Simulation summary

We ran r²SCAN on GdRh2GeSi (P4/nmm) and found that its formation energy is -1.1 eV per atom.
When the cesium manganese fluoride CsMn2F6 (Fd-3m) is calculated with r2SCAN+U, the formation energy is -3.0 eV per atom.
When the thallium barium oxide Tl4Ba3O5 (R3m) is calculated with r2SCAN+rVV10, the formation energy is -1.7 eV per atom.
We ran r2SCAN+U on NaTi2VO6 (C2/m) and found that its formation energy is -2.9 eV per atom.